DFT results

layered hexagonal (held flat) AlN with Mg on 25% of the cation sites and Hf on 25% of the cation sites, with the dopants filling adjacent basal planes in turn, Al₂₄Mg₁₂Hf₁₂N₄₈ periodic cell, no epitaxial constraint, relaxed lattice by r2SCAN+rVV10 => V/N_cation 22.94 Å^3, c/a ratio 1.202
Mg-Ti co-doped h-BN-like AlN (16.7% Mg, 16.7% Ti of cation sites), constrained to be planar, in-plane cell vectors of the wurtzite phase's (0001) plane scaled by +3% biaxial strain, one special quasi-random Al₃₂Mg₈Ti₈N₄₈ cell by r2SCAN+rVV10 => V/N_cation 19.95 Å^3, c/a ratio 1.304, half the trace of the in-plane stress tensor (tensile positive) -11.6 GPa
antipolar orthorhombic (Pbca) ZrO2 with Ga on 6.25% of the cation sites and compensating vacancies on 1.56% of the O sites, clamped to the polar phase's (111) plane at +3% biaxial strain, in its own lowest orientation, one quasi-random Zr30Ga2O63 cell by r2SCAN+rVV10 => V/N_cation 34.59 Å^3, half the trace of the in-plane stress tensor (tensile positive) 9.1 GPa
Sr+Zr co-substituted rocksalt AlN (cation-site fractions: 8.33% Sr, 8.33% Zr), fully relaxed Al₄₀Sr₄Zr₄N₄₈ supercell, one special quasi-random structure by r2SCAN+rVV10 => V/N_cation 19.14 Å^3
La/V co-substituted Pca2₁ HfO₂ (La on 3.12% of cation sites, V on 3.12% of cation sites), zero external stress, single Hf₃₀LaVO₆₄ SQS cell, concerted ferroelectric switching by O migration across the cation layers via Pbcm by r2SCAN+rVV10 => transition-state volume per cation 32.58 Å^3, calculated electronic band gap (at the transition state) 1.99 eV
Na+In co-substituted rocksalt ZnO (cation-site fractions: 16.7% Na, 16.7% In), fully relaxed Zn₃₂Na₈In₈O₄₈ supercell, one special quasi-random structure by r2SCAN+rVV10 => V/N_cation 20.73 Å^3
Li-In co-doped h-BN-like ZnO (25% Li, 25% In of cation sites), constrained to be planar, fully relaxed Zn₂₄Li₁₂In₁₂O₄₈ supercell, one special quasi-random structure by r2SCAN+rVV10 => V/N_cation 23.52 Å^3, c/a ratio 1.275
(Ca, Zr)-codoped w-GaN with Ca on 16.7% and Zr on 16.7% of cation sites, +2% biaxially strained (0001) film, disorder represented by a single Ga₃₂Ca₈Zr₈N₄₈ SQS, concerted polarization flip through the flat-layered hexagonal structure by r2SCAN+rVV10 => transition-state volume per cation 24.57 Å^3, c/a (TS) 1.415, calculated electronic band gap (at the transition state) 1.59 eV
Pca2₁ HfO₂ with 12.5% Pr on cation sites, compensated by vacancies on 3.12% of O sites, zero pressure, single Hf₂₈Pr₄O₆₂ SQS realization, lowest switching path found with all atoms free to move independently, 32 f.u. by r2SCAN+rVV10 (remark: the polar phase is strongly distorted; 4f levels left out) => transition-state volume per cation 34.39 Å^3, calculated electronic band gap (at the transition state) 4.20 eV
Be+Hf co-substituted rocksalt AlN (cation-site fractions: 25% Be, 25% Hf), fully relaxed Al₂₄Be₁₂Hf₁₂N₄₈ supercell, one special quasi-random structure by r2SCAN+rVV10 => V/N_cation 18.78 Å^3
N-substituted o-Hf₀.₅Zr₀.₅O₂ (Pca2₁, polar) with N on 3.12% of anion sites and compensating vacancies on 1.56% of O sites, (111) layer biaxially strained by -2%, one Hf₁₆Zr₁₆O₆₁N₂ quasirandom cell, no configurational averaging by r2SCAN+rVV10 => V/N_cation 32.92 Å^3, average polar distortion amplitude per anion, measured from the fluorite positions 0.279 Å, half the trace of the in-plane stress tensor (tensile positive) -7.8 GPa
(Zn, Ti)-codoped w-GaN with Zn on 16.7% and Ti on 16.7% of cation sites, 0% biaxially strained (0001) film, disorder represented by a single Ga₃₂Zn₈Ti₈N₄₈ SQS, concerted polarization flip through the flat-layered hexagonal structure by r2SCAN+rVV10 => transition-state volume per cation 21.91 Å^3, c/a (TS) 1.531, calculated electronic band gap (at the transition state) 1.42 eV
tetragonal (P42/nmc) ZrO₂:Nd with Nd at a cation-site fraction of 6.25% and compensating V_O at an O-site fraction of 1.56%, lattice-matched to the polar phase's (001) plane under -2% biaxial strain, own minimum-energy orientation, cation disorder from a single Zr₃₀Nd₂O₆₃ SQS by r2SCAN+rVV10 => V/N_cation 33.71 Å^3, half the trace of the in-plane stress tensor (tensile positive) -3.6 GPa
Pca2₁ Hf₀.₅Zr₀.₅O₂ with 6.25% Sn on the cation sites, (111) epitaxial film, biaxial strain of +2%, alloy modelled by one Hf₁₅Zr₁₅Sn₂O₆₄ SQS, spatially uniform switching via a tetragonal structure by r2SCAN+rVV10 => transition-state volume per cation 34.06 Å^3, calculated electronic band gap (at the transition state) 4.45 eV
Pca2₁ ZrO₂ with 6.25% Mg on cation sites, compensated by vacancies on 3.12% of O sites, Zr₃₀Mg₂O₆₂ SQS (one configuration), (001) film strained biaxially by +2%, collective polarization reversal, anions crossing the cation planes, Pbcm-mediated by r2SCAN+rVV10 (remark: includes an atom's hop to another site) => transition-state volume per cation 33.89 Å^3, calculated electronic band gap (at the transition state) 3.55 eV
wurtzite GaN with 4.17% Cr on the cation sublattice, zero external stress, single Ga₄₆Cr₂N₄₈ SQS cell, concerted ferroelectric switching via layered hexagonal geometry by r2SCAN+rVV10 => transition-state volume per cation 22.16 Å^3, c/a (TS) 1.409, calculated electronic band gap (at the transition state) 1.09 eV
Ca-Ti co-doped h-BN-like AlN (8.33% Ca, 8.33% Ti of cation sites), constrained to be planar, in-plane cell vectors of the wurtzite phase's (0001) plane scaled by -1% biaxial strain, one special quasi-random Al₄₀Ca₄Ti₄N₄₈ cell by r2SCAN+rVV10 => V/N_cation 19.43 Å^3, c/a ratio 1.438, half the trace of the in-plane stress tensor (tensile positive) -36.9 GPa
Sc/Mo co-substituted Pca2₁ Hf₀.₅Zr₀.₅O₂ (Sc on 12.5% of cation sites, Mo on 6.25% of cation sites), zero pressure, single Hf₁₃Zr₁₃Sc₄Mo₂O₆₄ SQS realization, lowest switching path found with all atoms free to move independently, 32 f.u. by r2SCAN+rVV10 => transition-state volume per cation 33.56 Å^3, calculated electronic band gap (at the transition state) 2.38 eV
Pca2₁ HfO₂ with 6.25% Ba on cation sites, compensated by vacancies on 3.12% of O sites, lattice-matched to the polar phase's (111) plane under -2% biaxial strain, own minimum-energy orientation, cation disorder from a single Hf₃₀Ba₂O₆₂ SQS by r2SCAN+rVV10 => V/N_cation 32.96 Å^3, half the trace of the in-plane stress tensor (tensile positive) -8.2 GPa
w-ZnO with 2.08% Si and 2.08% compensating vacancies on the cation sublattice, zero pressure, single Zn₄₆SiO₄₈ SQS realization, lowest switching path found with all atoms free to move independently, 48 f.u. by r2SCAN+rVV10 => transition-state volume per cation 23.78 Å^3, c/a (TS) 1.602, calculated electronic band gap (at the transition state) 1.22 eV
polar orthorhombic (Pca21) Hf0.5Zr0.5O2 with Ti on 12.5% of the cation sites, (111) film at -2% biaxial strain, one quasi-random Hf14Zr14Ti4O64 cell, uniform polarization reversal with oxygen crossing the cation planes, through Pbcm by r2SCAN+rVV10 => transition-state volume per cation 31.65 Å^3, calculated electronic band gap (at the transition state) 3.49 eV
Pca2₁ HfO₂ with 6.25% Y on cation sites, compensated by vacancies on 1.56% of O sites, (111) epitaxial film, biaxial strain of -3%, alloy modelled by one Hf₃₀Y₂O₆₃ SQS, spatially uniform switching via a tetragonal structure by r2SCAN+rVV10 => transition-state volume per cation 32.86 Å^3, calculated electronic band gap (at the transition state) 4.19 eV
wurtzite ZnO with 25% Be on the cation sublattice, +3% biaxially strained (0001) film, disorder represented by a single Zn₃₆Be₁₂O₄₈ SQS, concerted polarization flip through the flat-layered hexagonal structure by r2SCAN+rVV10 => transition-state volume per cation 20.61 Å^3, c/a (TS) 1.478, calculated electronic band gap (at the transition state) 2.18 eV
wurtzite Al₀.₇₅Sc₀.₂₅N alloyed with Si at 8.33% of the metal sites and C at 8.33% of the non-metal sites, zero external stress, single Al₃₂Sc₁₂Si₄C₄N₄₄ SQS cell, concerted ferroelectric switching via layered hexagonal geometry by r2SCAN+rVV10 => transition-state volume per cation 21.34 Å^3, c/a (TS) 1.289, calculated electronic band gap (at the transition state) 1.82 eV